Simulation summary

tetragonal Bi3Mg4Rb [P4/mmm, tetragonal]
functional: PBEsol
remark: doubtful: two programs disagree under PBEsol
CBM effective mass: 0.05 m₀

monoclinic Li2H6S3O [Cm, monoclinic]
functional: LDA
remark: doubtful: it includes the strain energy of another functional's geometry
formation energy per atom: -0.7 eV atom⁻¹

rhombohedral Sn2Si3C4Ge [R3m, rhombohedral], P = 6 GPa
functional: HSE06
volume per atom: 14 A^3/atom

tetragonal Co2BaC2 [I4/mmm, tetragonal]
functional: HSE06
elastic stiffness coefficient c33: 222.8 GPa
elastic stiffness coefficient c44: 49.11 GPa
Poisson's ratio (Voigt–Reuss–Hill average): 0.244
aggregate compressional wave velocity VP: 6.059 km/s
transverse elastic wave velocity in the polycrystal: 3.526 km/s
θD from elastic constants: 494.0 K

tetragonal RhTaZr2 [P4/mmm, tetragonal]
functional: HSE06
softest optical mode frequency at q = 0 (negative if unstable): 115.7 cm⁻¹

hexagonal CdFrCl3 [P6_3/mmc, hexagonal]
functional: DD-r2SCANH
calculated minimum direct energy gap: 6.878 eV

rhombohedral Ni3C
functional: BEEF-vdW
N(E) within ~0.2 eV of EF: 0.658 states/eV per atom

cubic GaAgZnCa [F-43m, cubic]
functional: PBEsol+SOC
N(E) within ~0.2 eV of EF: 0.413 states/eV per atom
mean magnitude of the group velocity on the Fermi surface: 7.601 10⁵ m/s

tetragonal Zn2Pd2La4BC [I4/mmm, tetragonal], under uniaxial strain of +2.4% in the [100] direction
functional: N12-SX
N(E) within ~0.2 eV of EF: 0.446 states/eV per atom

WIrTiAl [F-43m]
functional: r2SCAN
remark: without LO-TO splitting
highest optical phonon frequency at Γ: 328 cm⁻¹

trigonal ReTiS2Te2 [P3m1, trigonal]
functional: r2SCAN+D3(BJ)-ATM
formation energy per atom: -0.6 eV atom⁻¹

cubic Pt3Ta [Pm-3m, cubic]
functional: r2SCAN-L
N(E) within ~0.2 eV of EF: 1.338 states/eV per atom
mean magnitude of the group velocity on the Fermi surface: 2.379 10⁵ m/s

orthorhombic PtCuRu2O8 [Immm, orthorhombic], -1% (100) biaxial strain
functional: r2SCAN-L
N(E) within ~0.4 eV of EF: 0.623 states/eV per atom

TiVMo2O6 [R3]
functional: PBEsol
remark: doubtful: it relaxed to a cell whose proportions differ from the given one's by over 8%
N(E) within ~0.2 eV of EF: 0.516 states/eV per atom
electron spin polarization in an energy window around EF: -41.43 %
largest on-site spin moment: 0.887 μ_B

Cu2CdSiSSe3 [Cm], -1.6% uniaxial strain along [100]
functional: PET-MAD-S 1.6+D3(BJ) (machine-learned potential)
volume per atom: 21 A^3/atom

tetragonal AlZnIr2 [P4/mmm, tetragonal]
functional: PBEsol
K0: 243 GPa

triclinic In2Tl2BrCl5 [P1, triclinic]
functional: PBEsol
harmonic average of the effective mass of holes over crystal directions: 0.919 m₀
GH: 4.44 GPa
E_Hill: 12.28 GPa
highest Γ-point phonon frequency of the simulation cell: 238.6 cm⁻¹
mixing enthalpy with respect to R3 TlInCl3 and R3 TlInBr3: -0.956 meV/atom
Poisson's ratio (Voigt–Reuss–Hill average): 0.385

cubic InCu4Mg [F-43m, cubic]
functional: HSE06
volume per atom: 15 A^3/atom

orthorhombic BiAs3S6 [Pmc2_1, orthorhombic]
functional: rVV10
volume per atom: 24 A^3/atom

rhombohedral MoNbVP3 [R3, rhombohedral], +1.6% (0001) biaxial strain
functional: LDA
N(E) within ~0.2 eV of EF: 0.472 states/eV per atom
elastic strain energy: 5.790 meV/atom
average in-plane stress (σxx + σyy)/2 (tensile > 0): 4.306 GPa

orthorhombic Au5Ta [Cmmm, orthorhombic]
functional: LDA
calculated bandgap energy: 0.0 eV

triclinic Cs2Sb2STe3 [P1, triclinic]
functional: DSH
calculated bandgap energy: 2.3 eV

cubic Ag3SO4F [P-43m, cubic], P = 8 GPa
functional: r2SCAN
softest optical mode frequency at q = 0 (negative if unstable): -44.45 cm⁻¹

trigonal Hg4Zn2STe5 [P3m1, trigonal]
functional: PET-OMAD-S (machine-learned potential)
remark: without LO-TO splitting
highest optical phonon frequency at Γ: 294 cm⁻¹